First-principles data

| compound | system | theory | remark | minimum temperature of the ALD window, scanned from 50 to 400 °C [°C] |
|---|---|---|---|---|
| Ir(C2H4)2(acac)/purge/N2O/purge cycle for thermal ALD of Ir on Ir(111) | doses: 10 Pa for 2 s then 100 Pa for 10 s, with 5 s purges, acac: acetylacetonate | a mean-field microkinetic model on rev-vdW-DF2 (worse than guessing on published processes) | this model missed its lab check; depends on steps whose barriers are unknown; the model has no sink for the precursor's carbon, so any that stays limits growth; the precursor may go on decomposing, so the real window may end far lower; the film may be impure | 250 |
| EBCHDRu–purge–N2H4–purge sequence for thermal ALD of Ru on a Ru(10-15) substrate | doses: 10 Pa for 2 s then 100 Pa for 10 s, with 5 s purges, PhEt: ethylbenzene, chd: 1,3-cyclohexadiene | a mean-field microkinetic model on RPBE//rev-vdW-DF2 (worse than guessing on published processes) | this model missed its lab check; every site acts as a step edge in the model; the precursor already loosens a ligand as it lands; the model has no sink for the precursor's carbon, so any that stays limits growth | 75 |
| thermal ALD of Rh on Rh(211) using sequential pulses of Rh(C2H4)2(acac), O3 and H2 | doses: 10 Pa for 2 s then 100 Pa for 10 s then 100 Pa for 10 s, with 5 s purges, acac: acetylacetonate | a mean-field microkinetic model on rev-vdW-DF2 (worse than guessing on published processes) | this model missed its lab check; every site acts as a step edge in the model; the model has no sink for the precursor's carbon, so any that stays limits growth; saturation is unsure, as dense layers rebuild the surface; the precursor may go on decomposing, so the real window may end far lower; the film may be impure | 75 |